Simulation summary

| formula | symmetry | system | functional | remark | result |
|---|---|---|---|---|---|
| CoSi2 deposition on silicon-terminated CoSi2(111) by thermal ALD with alternating pulses of Co[MeC(NMe)2]2 (first) and SiH2Cl2 | - | doses: 10 Pa for 2 s then 100 Pa for 10 s, with 5 s purges, Me-amd: N,N'-dimethylacetamidinate | a mean-field microkinetic model on rev-vdW-DF2 (worse than guessing on published processes) | this model missed its lab check; growth from the precursor alone may be false; the precursor already loosens a ligand as it lands; the model has no sink for the precursor's carbon, so any that stays limits growth; saturation is unsure, as dense layers rebuild the surface; no growth of CoSi2, with solid C favoured; that may be false, as this functional puts deposition too far uphill; not yet steady | net Co growth per cycle (200 °C) 0.075 atoms/nm²; net Si growth per cycle (200 °C) 0.067 atoms/nm² |
| monoclinic hafnium dioxide | - | oxygen divacancy (VO–VO), charge +1, spin 1/2, on the O site with 4 Hf at a mean 2.20 Å and the O site with 3 Hf at a mean 2.08 Å, about C1 symmetry, nucleus: Hf with 6 O at 2.04 to 2.22 Å, 6.28 Å from the atom with the most spin | HSE06 | hardly checked against measurements for such a metal; the orbital term is left out, and may be large; the isotropic part lacks core polarization | isotropic ¹⁷⁷Hf hyperfine coupling a 46.4 MHz; axial ¹⁷⁷Hf hyperfine coupling b (A∥ = a + 2b) 4.71 MHz |
| diamond cubic elemental silicon | No. 227 | aluminum-vacancy complex (AlSi–VSi), spin-1 center with charge -1, near-D3d configuration | DD-PBE0 on HSE06 geometries | such values missed their lab check; the ground state is unsure; not corrected for spin contamination | zero-field splitting D (spin-spin part only) 167 MHz; size of the zero-field splitting E (spin-spin part only) 0.00 MHz |
| amorphous SiO2 surface bearing 4.1 OH groups per nm² | - | Hf(NO3)4 adsorbed on a full inhibitor layer of (dimethylamino)trimethylsilane (bound by SiMe3(NMe2) + H* → SiC3H9* + C2H7N; 2.8 per nm²), 1.45 nm² supercell | rev-vdW-DF2//r2SCAN+rVV10 | not checked against measurements; one patch of a glass that a learned potential made; the slab has a lower form | molecular adsorption energy (negative if bound) -0.57 eV |
| SeO + O channel of gas-phase SeO2 dissociation | - | - | r2SCAN-D4//ωB97X-D3(BJ) | not checked against measurements | bond dissociation energy at 0 K 4.10 eV |
| isolated neutral In–Re diatomic system | - | lowest state identified, atoms colliding head-on, vs. initial relative kinetic energy | scalar-relativistic ωB97M-V | not checked against measurements; lacks spin-orbit coupling, which matters here | distance of closest approach (at 1 eV) 2.212 Å; distance of closest approach (at 3 eV) 2.042 Å; distance of closest approach (at 10 eV) 1.798 Å; distance of closest approach (at 30 eV) 1.539 Å; distance of closest approach (at 100 eV) 1.241 Å |
| clean Ru(0001) vs. β-Si3N4(0001) (6.0 OH/nm², 6.0 NH/nm²) | - | initial uptake of tricarbonyl(trimethylenemethane)ruthenium after the inhibitor aniline (100 Pa; a full layer wherever it stays), under 10 Pa of precursor | transition-state theory on rev-vdW-DF2//r2SCAN+rVV10 (no better than guessing on published processes) | this method missed its lab check on sticking probabilities; first steps on ideal surfaces, not a film's selectivity; the slab has a lower form; this approach missed its lab check on selectivity; uptake on Ru(0001) may be too high; uptake on hydroxylated Si3N4 may be too low | log10 of the uptake rate on Ru(0001) over that on hydroxylated Si3N4 (150 °C) 15.1 |
| Si0.75Ge0.25(001) channel strained to Si with HfO2/SiO2 as gate dielectric | - | O atom (bonded to 2 Si at 1.61 to 1.62 Å with an angle of 137°; 4.0 Å from the defect's centre; 2.1 Å into the amorphous SiO2 from the SiO2/HfO2 interface nearest the channel's upper face) at interstitial H (charge -1; 2.2 Å into the amorphous SiO2 from the Si0.75Ge0.25/SiO2 interface at the channel's upper face) in a stack | r2SCAN ΔSCF on HSE06 geometries | atoms' shifts narrowly missed their lab check; one small model of the interface; the alloy is an ordered stand-in; includes a wider rearrangement of the stack; atoms move off their sites | core-level O 1s binding-energy shift (relative to the mean line inside the amorphous SiO2 on the channel's upper face without the defect) -0.03 eV |
| In2O3:Mo (Ia-3, 6.25% of In sites, [Mo] = 1.9×10²¹ cm⁻³) | - | periodic array of neutral dopants, site beside 6 O, at the undoped r2SCAN lattice, site symmetry -3 | r2SCAN | the same calculation in HSE06 missed its lab check; another form is close in energy, and other methods may prefer it; dopant states pin the Fermi level, so the carrier count is an estimate | change from spin-orbit coupling in the optical effective mass (undoped host with as many electrons in rigid bands) 0.0 % |
| gaseous CCl2Br2 | - | name: dibromodichloromethane | CCSD(T)//ωB97X-D3(BJ) | not checked against measurements; the ion is at best metastable | adiabatic ionization energy (the cation is rearranged) 10.27 eV |
| In-Ga-Zn oxide (amorphous, 3:1:1 metal atomic ratio) | - | In atom (bonded to 6 O at 2.12 to 2.27 Å), pristine, quenched model 2 | r2SCAN | such values missed their lab check, which had only other elements; a learned potential made the glass | quadrupole coupling C_Q of ¹¹⁵In -128 MHz; field-gradient asymmetry η 0.31 |
| polar orthorhombic Hf0.5Zr0.5O2 (space group 29) with cation-site Sr at 3.12% and compensating O vacancies on 1.56% of the O sublattice | - | (001) film, in-plane biaxial strain +2%, a single quasi-random Zr16Hf15SrO63 configuration | r2SCAN+rVV10 | - | effective coordination number of O 3.3; mean bond length of O 2.148 Å |
| amorphous In-Ga oxide (In:Ga = 1:5) | - | O vacancy holding two H (charge +1; as H2; the missing O was bonded to 1 In and 2 Ga; nearest metals Ga at 1.9 Å, Ga at 2.2 Å, In at 2.4 Å, Ga at 3.3 Å and Ga at 3.6 Å) | LAK on r2SCAN geometries | not checked against measurements; a learned potential made the glass; this form is never the stable one in HSE06 | standard deviation of the whole ESR pattern from In, Ga and H hyperfine splittings 59.6 mT; standard deviation of the whole ESR pattern from In, Ga and H hyperfine splittings (without the nucleus that adds most) 25.0 mT; participation ratio of the spin (as a share of a cell of about 180 atoms) 0.045 |
| amorphous Si3N4 with 4.3 NH2 and 4.3 NH per nm² | - | reaction [C2H3O2]* + Hf(NMe2)4 → NMe2* + [C2H3O2]Hf(NMe2)3 (Hf(NMe2)4 = tetrakis(dimethylamido)hafnium) at a full inhibitor layer of acetic acid (bound by AcOH + NH2* → C2H3O2* + NH3; 4.3 per nm²), less one molecule per cell,, 1.16 nm² cell, gas at 10 Pa | transition-state theory on optB88-vdW//r2SCAN+rVV10 | not checked against measurements; from a constrained structure, not a true saddle; its edge-sharing tetrahedra may be unusually reactive; one patch of a glass that a learned potential made; the slab has a lower form; with estimated vibrations | log10 of the rate constant of the reaction from the adsorbed state in s⁻¹ (250 °C) -0.7 |
| the gas-phase dissociative ionization e⁻ + CHF2OCH3 → CHF2OCH2 + H⁺ + 2 e⁻ | - | parent molecule: difluoromethyl methyl ether | r2SCAN-D4//ωB97X-D3(BJ) | - | thermochemical threshold energy at 0 K 17.63 eV |
| aqueous oxidation of the Si-H bond of Si(OSiH3)3-H (a cluster model of silicon's native oxide) by H2O2 with HF | - | microsolvated by 3 additional waters, 1 M etchant with its components preassociated, oxidation via a stepwise route | LC-ωPBE-D3(BJ)/SMD//B3LYP-D4 | this method missed its lab check | Gibbs energy barrier at 25 °C (largest rise from the reactants or any minimum reached first) 142.8 kJ/mol; log10 of the Eyring rate per bond in s⁻¹ (25 °C, 1 mol/L of preassociated etchant) -12.2 |
| surface reaction MoOF4(ads) + B(ads) → MoOF3(ads) + BF(ads) on Mo(110) bearing 23.2 preadsorbed B per nm² | - | surface cell area 1.12 nm² | rev-vdW-DF2 | this method missed its lab check on clean surfaces' barriers; the barrier may be too high, as the path starts above the reactants' lowest state; the barrier may be too low, as DFT didn't follow the whole path; DFT didn't follow the whole path | activation barrier from the separately adsorbed reactants 0.70 eV |
| am-InGaZnO4 | - | O atom (bonded to 1 In, 1 Ga and 1 Zn; 3.32 Å from the defect) at an O vacancy (charge 0; the missing O was bonded to 1 In and 3 Zn; nearest metals Zn at 1.7 Å, Zn at 1.9 Å, In at 2.0 Å, Zn at 2.5 Å and Ga at 3.5 Å) | r2SCAN | not checked against measurements; a learned potential made the glass; it may ionize in a larger cell; with the core hole its sign may differ | initial-state O 1s binding-energy shift (relative to its element's mean in the defect-free film) -0.22 eV; initial-state O 1s binding-energy shift (relative to the same atom without the defect) 0.02 eV |
| the transition state of the gas-phase reaction C6H5NH2 + Si(NH2)4 → NH3 + Si(NH2)3(NHC6H5) | - | singlet path; second reactant: a molecular model of an amino group; surface modeled: silicon nitride | ωB97X-D3(BJ) | - | H-N distance (breaking bond) 1.42 Å; H-N Mayer bond order (breaking bond) 0.31; Si-N distance (breaking bond) 1.88 Å; Si-N Mayer bond order (breaking bond) 0.79; H-N distance (forming bond) 1.18 Å; H-N Mayer bond order (forming bond) 0.61 |
| In-Ga-Zn oxide (amorphous, 2:1:2 metal atomic ratio) | - | hydroxyl's H at an O vacancy holding two H (charge +2) | HSE06 on r2SCAN geometries | such values missed their lab check, which had only other elements; a learned potential made the glass; some sites aren't minima in HSE06 | size of the quadrupole coupling C_Q of ²H (mean over 4 sites) 0.197 MHz; size of the quadrupole coupling C_Q of ²H (lowest of 4 sites) 0.153 MHz; size of the quadrupole coupling C_Q of ²H (highest of 4 sites) 0.236 MHz; scatter (1σ) of the size of the quadrupole coupling C_Q of ²H (over 4 sites) 0.037 MHz |
| the gas-phase dissociative ionization e⁻ + SnCl2(NCMe) → SnCl(NCMe) + Cl⁺ + 2 e⁻ | - | NCMe: acetonitrile | B2GP-PLYP-D3(BJ)//ωB97X-D3(BJ) | not checked against measurements | thermochemical threshold energy at 0 K 16.93 eV |
| a free-standing (111) film of 3 cation layers cut from polar orthorhombic (Pca21) ZrO2 | - | polar axis c, with 4 H2O taken up on each face per 46 Å² cell | r2SCAN+rVV10 | not checked against measurements | change from the bulk in the spacing between cation layers 1 and 2 (counted from the polarization's positive face) 1.1 %; change from the bulk in the spacing between cation layers 2 and 3 (counted from the polarization's positive face) 0.1 % |
| C vacancy near the interface of SiO2 on 4H-SiC(11-20) | - | 4-fold Si-coordinated site in 4H-SiC, 2.2 Å away from interface 2 | r2SCAN | one site in one model; shallow levels aren't counted; the defect moves or rebonds away from this site | stable charge with the Fermi level at the VBM of 4H-SiC 1 e; stable charge with the Fermi level at the CBM of 4H-SiC 0.00 e |
| Ti(0001) with one Ti atom 4.5 Å below the surface replaced by N | - | N displaced from the lattice site after relaxation | rev-vdW-DF2 | magnetic, but relaxed without spin | height of N above the clean surface's top atoms -3.36 Å; displacement of N from the lattice site 2.09 Å; distance from N to the nearest Ti 2.02 Å; Bader charge of N -1.69 e; largest displacement of a host atom 0.14 Å |